Simulation summary

Crystal	Case	Theory	Remark	Adsorption energy, defined as E(adsorbate/surface) − E(surface) − E(free adsorbate) [eV]
SiHMe3 adsorbed on dried amorphous SiO2, with strained, exposed Si and 1.4 free OH per nm²	not dissociated, surface concentration 0.69E14 cm-2	r²SCAN+rVV10	this method missed its lab check; one small patch, and a learned potential made the glass; the surface is metastable, as it has a lower form; at best metastable, as a reacted form is lower in r2SCAN+rVV10	-0.61
HfCp(NMe2)3 adsorbed on Ru(0001), with a full layer of H in fcc hollows	not dissociated, surface concentration 0.99E14 cm-2	r²SCAN+rVV10	not checked against measurements; at best metastable, as a reacted form is lower in r2SCAN+rVV10	-1.05